Simulation summary

Task: estimate the LDA result for rock-salt NaCl (Fm-3m).
Answer: directionally averaged hole effective mass (harmonic mean) 1.194 m₀

Task: estimate the PBEsol result for the scandium aluminum nitride ScAl₂N₃ (P3m1) (uniaxially strained by +2% along [0001]) (remark: doubtful).
Answer: directionally averaged hole effective mass (harmonic mean) 1.014 m₀

Task: estimate the r²SCAN+rVV10 result for alpha-B (R-3m) (-2% biaxial strain in the (0001) plane).
Answer: directionally averaged hole effective mass (harmonic mean) 0.250 m₀, strain energy 11.19 meV/atom and mean biaxial stress (tension positive) -12.73 GPa
In the lab, unstrained B (β-rhombohedral, R-3m) shows a hole mass of 1.8 m_e.

Q: What does PBE+D3(BJ) give for B1 barium sulphide (biaxially strained by +2% in the (001) plane)?
A: The directionally averaged hole effective mass (harmonic mean) is 0.569 m₀, the strain energy is 7.983 meV/atom and the mean biaxial stress (tension positive) is 1.989 GPa.